{"compound": "Nb3N", "space_group": "P-6m2", "method": "rVV10", "density of states within about 0.2 eV of the Fermi level [states/eV per atom]": 0.745, "mean Fermi velocity [10⁵ m/s]": 3.839}
{"compound": "In2B2N2SbAs", "space_group": "Cm", "method": "MS0", "volume [Å³/atom]": 16.1}
{"compound": "Zr3PtSe8", "space_group": "P-3m1", "system": "at 3 GPa", "method": "HSE06+D3(BJ)", "theoretical band gap [eV]": 0.00}
{"compound": "CaAlIn", "space_group": "I4/mmm", "method": "r2SCAN", "density [g/cm³]": 3.995, "mean distance to the nearest neighbour [Å]": 3.002, "lattice constant a [Å]": 4.380, "lattice constant c [Å]": 15.76, "mean distance from the Al site to its 8 nearest neighbours [Å]": 3.010}
{"compound": "Cd3ZnTe4", "space_group": "Amm2", "system": "uniaxial strain ε = -1.5% along [100]", "method": "PET-OMat-S+D3(BJ) (machine-learned potential)", "volume [Å³/atom]": 32.8}
{"compound": "InAl2NP2", "space_group": "P3m1", "method": "rSCAN", "hole mass (harmonic mean over directions) [m_e]": 0.304}
{"compound": "SrPtSeO6", "space_group": "P312", "method": "LDA", "hole mass (harmonic mean over directions) [m_e]": 3.637}
{"compound": "In4GaSb5", "space_group": "I-4", "method": "BEEF-vdW", "formation energy [eV/atom]": -0.12}
{"compound": "Au3NbTe4", "space_group": "P-43m", "method": "LDA", "elastic constant C44 [GPa]": 17.16, "Poisson's ratio (Hill average)": 0.266, "longitudinal speed of sound in a polycrystal [km/s]": 2.646, "transverse speed of sound in a polycrystal [km/s]": 1.494, "elastic Debye temperature [K]": 161.8}
{"compound": "titanium monoselenide", "space_group": "P63/mmc", "method": "PBEsol+D3(BJ)", "theoretical band gap [eV]": 0.00}
{"compound": "lithium hexafluorostannate", "space_group": "P-31m", "method": "PET-MAD-S 1.6 (machine-learned potential)", "volume [Å³/atom]": 10.6}
{"compound": "Ba2SrMg6N6", "space_group": "P-31m", "method": "PET-OMat-S+D3(BJ) (machine-learned potential)", "shear modulus (Hill average) [GPa]": 68.61, "Young's modulus (Hill average) [GPa]": 166.2, "highest zone-centre vibration of the computed cell [cm⁻¹]": 491.8, "energy of mixing from SrMg2N2 and BaMg2N2 in the P-3m1 structure [meV/atom]": 11.91, "Poisson's ratio (Hill average)": 0.211, "longitudinal speed of sound in a polycrystal [km/s]": 6.605}
{"compound": "Ca3SnTe4", "space_group": "I-42m", "method": "mBEEF", "remark": "doubtful: it includes the strain energy of another functional's geometry", "formation energy [eV/atom]": -1.20}
{"compound": "BaMgO2", "space_group": "P4/nmm", "method": "rigid-ion Morse (force field)", "remark": "without LO-TO splitting", "highest zone-center phonon [cm-1]": 614}
{"compound": "CdZn3SeTe3", "space_group": "R3m", "method": "WC", "electron effective mass [m_e]": 0.08}
{"compound": "YFe2GeSi", "space_group": "I4mm", "method": "rMS-RPBEl", "magnetic moment [μB/atom]": 0.36}
{"compound": "2H-tungsten ditelluride", "system": "uniaxial strain ε = -1.6% along [0001]", "method": "LDA", "volume [Å³/atom]": 23.9}
{"compound": "PtNiCoAl3", "space_group": "P4mm", "method": "r2SCAN-L", "volume [Å³/atom]": 12.6}
{"compound": "BaSnV2O8", "space_group": "P-3m1", "method": "PBEsol", "remark": "doubtful", "electron effective mass [m_e]": 3.16}
{"compound": "Ca2Cu2In", "space_group": "Immm", "system": "lattice parameters set to Ba2Cu2In values", "method": "HSE06", "density of states within about 0.2 eV of the Fermi level [states/eV per atom]": 0.362}
{"compound": "magnesium selenide", "space_group": "P42/mnm", "method": "PBEsol", "volume [Å³/atom]": 27.3}
{"compound": "RaMgPH", "space_group": "P3m1", "system": "-0.5% biaxial strain parallel to (0001)", "method": "PBEsol", "lowest optical phonon at the zone centre (negative if imaginary) [cm⁻¹]": 124.7, "mean electronic relative permittivity": 7.936, "long-wavelength refractive index (mean over directions)": 2.817, "birefringence (extraordinary less ordinary index)": -0.076}
{"compound": "Zr5TiO3", "space_group": "P31m", "method": "SCAN", "remark": "doubtful: it includes the strain energy of another functional's geometry", "energy of mixing from Ti2O and Zr2O in the P-3m1 structure [meV/atom]": 36.96}
{"compound": "MgZnS2", "space_group": "Pna21", "system": "+0.5% biaxial strain parallel to (001)", "method": "r2SCAN", "theoretical band gap [eV]": 3.43}
{"compound": "CdBe2S2Se", "space_group": "Imm2", "system": "-0.8% uniaxial strain along [100]", "method": "r2SCAN", "remark": "without LO-TO splitting", "highest zone-center phonon [cm-1]": 560}
{"compound": "LuInTa2O8", "space_group": "Cm", "method": "SevenNet-0 (machine-learned potential)", "shear modulus (Hill average) [GPa]": 42.35, "Young's modulus (Hill average) [GPa]": 116.2, "Poisson's ratio (Hill average)": 0.372, "longitudinal speed of sound in a polycrystal [km/s]": 5.348, "transverse speed of sound in a polycrystal [km/s]": 2.414, "elastic Debye temperature [K]": 329.8}
{"compound": "MgZn4O5", "space_group": "C2/m", "method": "SCAN+rVV10", "theoretical band gap [eV]": 1.95, "expt.": "Zn0.8Mg0.2O (alloy, wurtzite, P63mc): optical gap = 3.75 eV (film, 300 K, nominal composition, Mg fraction 0.1725 by EDX, Tauc plot of absorption)"}
{"compound": "BeCdSnSiP4", "space_group": "I-4", "method": "r2SCAN+D3(BJ)", "electron effective mass [m_e]": 0.30}
{"compound": "TaNi2B4", "space_group": "Immm", "method": "PBEsol", "theoretical band gap [eV]": 0.00}
{"compound": "InGa2BAs4", "space_group": "Cm", "method": "HSEsol+SOC", "theoretical band gap [eV]": 0.59}
{"compound": "B4As3P", "space_group": "P-43m", "method": "GFN1-xTB (tight binding)", "volume [Å³/atom]": 12.8}
{"compound": "Zr3SeTe5", "space_group": "P3m1", "method": "HSE06+D3(BJ)", "formation energy [eV/atom]": -1.13}